| compound | space group | method | formation enthalpy [eV atom⁻¹] |
|---|---|---|---|
| orthorhombic LuAlCl6 | Pnn2, No. 34 | r2SCAN+rVV10 | -2.2 |
| orthorhombic Cs2ThO3 | Cmc21, No. 36 | r2SCAN+rVV10 | -2.7 |
| cubic LiNbRhGa | F-43m, No. 216 | r2SCAN meta-GGA | -0.6 |
| Rh2MnGe | I4/mmm | r2SCAN meta-GGA | -0.6 |